Task: estimate the PBEsol+DMFT result for VSrP2O8 (C2/m).
Answer: highest long-lived on-site d-electron moment in the paramagnetic (PM) phase 1.001 μB and max. instantaneous d moment 1.525 μB

Task: estimate the PBEsol+DMFT result for the (101) surface of Cu2SiSe4 (I-42m) (4.7 Å film).
Answer: highest long-lived on-site d-electron moment in the paramagnetic (PM) phase 0.041 μB, max. instantaneous d moment 0.407 μB and m*/m_band 1.010

Task: estimate the PBEsol+DMFT result for a neutral P-on-Rh antisite in LaRhPF (P4/nmm) (32-atom cell).
Answer: highest long-lived on-site d-electron moment in the paramagnetic (PM) phase 0.062 μB and max. instantaneous d moment 1.214 μB

Task: estimate the PBEsol+DMFT result for MnCrVSi (F-43m).
Answer: highest long-lived on-site d-electron moment in the paramagnetic (PM) phase 0.649 μB and max. instantaneous d moment 2.023 μB

Q: What does PBEsol+DMFT give for a 2D sheet of VTe3 (P2_1/m) (1-layer-thick film)?
A: The highest long-lived on-site d-electron moment in the paramagnetic (PM) phase is 0.961 μB, the max. instantaneous d moment is 2.086 μB and the m*/m_band is 2.013.

Task: estimate the PBEsol+DMFT result for Ni3CoNb2 (P6_3/mmc).
Answer: highest long-lived on-site d-electron moment in the paramagnetic (PM) phase 0.360 μB, max. instantaneous d moment 1.768 μB and m*/m_band 1.384

Task: estimate the PBEsol+DMFT result for MnFe2GeN (I4/mcm) (remark: not the ground state).
Answer: highest long-lived on-site d-electron moment in the paramagnetic (PM) phase 1.323 μB, max. instantaneous d moment 2.349 μB and m*/m_band 2.258

Task: estimate the PBEsol+DMFT result for C14 Co2Ta (P6_3/mmc).
Answer: highest long-lived on-site d-electron moment in the paramagnetic (PM) phase 0.359 μB and max. instantaneous d moment 1.513 μB

Task: estimate the PBEsol+DMFT result for Ti2Ta2N3 (Fmmm).
Answer: highest long-lived on-site d-electron moment in the paramagnetic (PM) phase 0.098 μB, max. instantaneous d moment 1.468 μB and m*/m_band 1.107

Q: What does PBEsol+DMFT give for AlMnScS4 (Imma)?
A: The highest long-lived on-site d-electron moment in the paramagnetic (PM) phase is 4.754 μB and the max. instantaneous d moment is 4.779 μB.

Q: What does PBEsol+DMFT give for vanadium substituting for Bi (site 1 of 3) in nevskite (BiSe) (substituted fraction x = 1/18)?
A: The highest long-lived on-site d-electron moment in the paramagnetic (PM) phase is 3.075 μB and the max. instantaneous d moment is 3.229 μB.

Q: What does PBEsol+DMFT give for Mg substituting for W in Rh3W (P6_3/mmc) (substituted fraction x = 1/6)?
A: The highest long-lived on-site d-electron moment in the paramagnetic (PM) phase is 0.085 μB and the max. instantaneous d moment is 1.279 μB.

Task: estimate the PBEsol+DMFT result for the (11-20) surface plane of InAuNi2Sb (P3m1) (6.3 Å thick).
Answer: highest long-lived on-site d-electron moment in the paramagnetic (PM) phase 0.143 μB, max. instantaneous d moment 0.987 μB and m*/m_band 1.320

Task: estimate the PBEsol+DMFT result for the (10-10) surface plane of Co2Fe7 (P-3m1) (6.9 Å thick).
Answer: highest long-lived on-site d-electron moment in the paramagnetic (PM) phase 2.587 μB and max. instantaneous d moment 2.792 μB

Q: What does PBEsol+DMFT give for RhVSb (F-43m)?
A: The highest long-lived on-site d-electron moment in the paramagnetic (PM) phase is 1.216 μB and the max. instantaneous d moment is 2.228 μB.

Task: estimate the PBEsol+DMFT result for a neutral Ne interstitial in Hf4NbC4 (I4/m) (36-atom cell).
Answer: highest long-lived on-site d-electron moment in the paramagnetic (PM) phase 0.169 μB and max. instantaneous d moment 1.699 μB

Q: What does PBEsol+DMFT give for a neutral Ti-site vacancy in GaZn2Ir4Ti (P4/mmm) (supercell of 32 atoms)?
A: The highest long-lived on-site d-electron moment in the paramagnetic (PM) phase is 0.029 μB and the max. instantaneous d moment is 1.524 μB.

Q: What does PBEsol+DMFT give for the (10-10) surface of WNi2 (P6/mmm) (3.5 Å film)?
A: The highest long-lived on-site d-electron moment in the paramagnetic (PM) phase is 0.311 μB, the max. instantaneous d moment is 1.052 μB and the m*/m_band is 1.714.

Task: estimate the PBEsol+DMFT result for TiW2 (I4/mmm).
Answer: highest long-lived on-site d-electron moment in the paramagnetic (PM) phase 0.095 μB, max. instantaneous d moment 1.596 μB and m*/m_band 1.046

Task: estimate the PBEsol+DMFT result for the (010) surface plane of Bi2MnMgS4Cl2 (C2/m) (3.8 Å thick) (remark: not the ground state).
Answer: highest long-lived on-site d-electron moment in the paramagnetic (PM) phase 4.825 μB and max. instantaneous d moment 4.843 μB

Task: estimate the PBEsol+DMFT result for a (100) film of Fe5Rh (about 13 Å thick, with Os for the outermost Fe).
Answer: highest long-lived on-site d-electron moment in the paramagnetic (PM) phase 2.228 μB and max. instantaneous d moment 2.574 μB

Q: What does PBEsol+DMFT give for GaRh2Mn (Fm-3m)?
A: The highest long-lived on-site d-electron moment in the paramagnetic (PM) phase is 3.895 μB and the max. instantaneous d moment is 4.013 μB.

Q: What does PBEsol+DMFT give for B substituting for C in gamma-MoC (P-6m2) (1 in 18)?
A: The highest long-lived on-site d-electron moment in the paramagnetic (PM) phase is 0.088 μB and the max. instantaneous d moment is 1.711 μB.

Q: What does PBEsol+DMFT give for a neutral O-site vacancy (site 2 of 3) in Nb4Ba5LiO15 (R-3m) (supercell of 25 atoms)?
A: The highest long-lived on-site d-electron moment in the paramagnetic (PM) phase is 0.268 μB and the max. instantaneous d moment is 1.466 μB.

Q: What does PBEsol+DMFT give for Tl2AgPdCl6 (Fm-3m)?
A: The highest long-lived on-site d-electron moment in the paramagnetic (PM) phase is 0.274 μB and the max. instantaneous d moment is 1.065 μB.

Q: What does PBEsol+DMFT give for the (10-10) surface plane of GaIrV (P-62m) (18.6 Å thick) (remark: doubtful: the result may owe much to the strain of another method's geometry)?
A: The highest long-lived on-site d-electron moment in the paramagnetic (PM) phase is 0.848 μB, the max. instantaneous d moment is 2.104 μB and the m*/m_band is 1.403.

Q: What does PBEsol+DMFT give for the (100) surface plane of CrAs2 (C2/m) (11.5 Å thick)?
A: The highest long-lived on-site d-electron moment in the paramagnetic (PM) phase is 1.798 μB and the max. instantaneous d moment is 2.588 μB.

Task: estimate the PBEsol+DMFT result for TaVWMo (Cmmm).
Answer: highest long-lived on-site d-electron moment in the paramagnetic (PM) phase 0.129 μB, max. instantaneous d moment 1.799 μB and m*/m_band 1.096

Q: What does PBEsol+DMFT give for B2 ZrCo (Pm-3m) (remark: not the ground state)?
A: The highest long-lived on-site d-electron moment in the paramagnetic (PM) phase is 0.582 μB and the max. instantaneous d moment is 1.528 μB.

Task: estimate the PBEsol+DMFT result for the (110) surface plane of CrRb3H6 (Fm-3m) (9.3 Å thick).
Answer: highest long-lived on-site d-electron moment in the paramagnetic (PM) phase 3.329 μB and max. instantaneous d moment 3.504 μB

Q: What does PBEsol+DMFT give for MoSnPtS6 (P312)?
A: The highest long-lived on-site d-electron moment in the paramagnetic (PM) phase is 0.352 μB and the max. instantaneous d moment is 1.900 μB.

Task: estimate the PBEsol+DMFT result for the (100) surface plane of Ni3GeSe4 (I-42m) (5.4 Å thick).
Answer: highest long-lived on-site d-electron moment in the paramagnetic (PM) phase 0.294 μB, max. instantaneous d moment 1.065 μB and m*/m_band 1.489